DFT results

r2SCAN ΔSCF predicts that tin on the zinc site (Sn_Zn) in zincblende ZnS (F4̄3m, No. 216) (charge +2, atom: Sn with 4 S at 2.42 Å, part of the defect) (remark: such values missed their lab check, which had only other elements) has a core-level Sn 3d binding-energy shift (relative to Sn on Zn's site at charge 0) of 2.41 eV, an initial-state part of the Sn 3d shift (relative to Sn on Zn's site at charge 0) of 2.56 eV and a final-state (screening) part of the Sn 3d shift (relative to Sn on Zn's site at charge 0) of -0.15 eV.